Within DFT (r2SCAN), Zn$_7$Ni$_5$La [Imm2] is found to have an average volume of lanthanum atoms by Bader partitioning of 19.7 Å^3, an average volume of nickel atoms by Bader partitioning of 13.3 Å^3 and an average volume of zinc atoms by Bader partitioning of 13.5 Å^3.
Within r2SCAN+rVV10, C$_{14}$H$_{13}$N$_3$OS [P$\bar{1}$] is found to have an average volume of carbon atoms by Bader partitioning of 9.9 Å^3, an average volume of hydrogen atoms by Bader partitioning of 5.8 Å^3, an average volume of oxygen atoms by Bader partitioning of 17.0 Å^3, an average volume of nitrogen atoms by Bader partitioning of 14.0 Å^3 and an average volume of sulfur atoms by Bader partitioning of 31.8 Å^3.